crystal & space group & functional & remark & result \\
\hline
interface of GaAs with In$_{0.125}$Al$_{0.3125}$Ga$_{0.5625}$As (substrate: GaAs(001)) & - & HSE06 with spin–orbit coupling & - & E$_c$(In$_{0.125}$Al$_{0.3125}$Ga$_{0.5625}$As) - E$_c$(GaAs) 0.150 eV; E$_v$(GaAs) - E$_v$(In$_{0.125}$Al$_{0.3125}$Ga$_{0.5625}$As) 0.116 eV; theoretical E$_g$(GaAs) 1.30 eV; theoretical E$_g$(In$_{0.125}$Al$_{0.3125}$Ga$_{0.5625}$As) 1.57 eV \\
fcc Au(100)/monoclinic Al$_2$O$_3$(100) interface & - & r2SCAN+rVV10 & this method failed a lab check: work of separation & work of separation 0.599 J m⁻² \\
cubic CoSi(100)/D0a TaNi$_3$(010) interface & - & r2SCAN+rVV10 & - & work of separation 4.90 J m⁻²; shortest distance across the interface 2.12 angstrom; work function of CoSi minus that of TaNi$_3$ -0.242 eV \\
cubic KCl(100)/cubic BaZrO$_3$(110) interface, fit 2 & - & r2SCAN+rVV10 & - & work of separation 0.453 J m⁻²; shortest distance across the interface 2.54 angstrom; interfacial dipole energy -0.939 eV \\
film of Hf$_{0.6}$Ti$_{0.4}$O$_2$ on GaN & - & r2SCAN with hybrid band edges & a learned potential made the glass; this method failed a lab check: barrier for electrons & conduction band offset (CBO, barrier for electrons) 1.26 eV \\
cubic Nb$_3$Ge(111) on rhombohedral CsICl$_2$(01$\bar{1}$2) & - & r2SCAN+rVV10 with HSE06 band edges & this method failed a lab check: a barrier's change between two metals on one substrate & n-type Schottky barrier height 2.05 eV; p-type Schottky barrier height 1.16 eV \\
LiGeTe2 & P-1 & r²SCAN & - & bulk modulus B 19 GPa \\
C2/c BiVO4(110) on P-1 Te3SeO8(001) & - & r2SCAN+rVV10 & - & work of separation 0.336 J m⁻²; shortest distance across the interface 2.73 angstrom; interfacial dipole energy 0.304 eV \\
rhombohedral MoS$_2$(0001)/orthorhombic MgGeN$_2$(010) interface & - & r2SCAN+rVV10 with HSE06 band edges & - & E$_v$(MoS$_2$) - E$_v$(MgGeN$_2$) 0.979 eV; E$_c$(MoS$_2$) - E$_c$(MgGeN$_2$) -1.78 eV \\
tetragonal LiOH(001)/tetragonal SnO$_2$(100) interface & - & r2SCAN+rVV10 & - & work of separation 0.267 J m⁻²; shortest distance across the interface 1.93 angstrom; interfacial dipole energy -0.912 eV \\
P21/c Ca3WO6(10-1) on F-43m InP(110) & - & r2SCAN+rVV10 & - & work of separation 1.27 J m⁻²; shortest distance across the interface 2.10 angstrom; interfacial dipole energy -1.09 eV \\
rhombohedral ScBO$_3$(10$\bar{1}$4)/tetragonal TeO$_2$(100) interface & - & r2SCAN+rVV10 with HSE06 band edges & - & E$_v$(ScBO$_3$) - E$_v$(TeO$_2$) -0.487 eV; E$_c$(ScBO$_3$) - E$_c$(TeO$_2$) 1.71 eV \\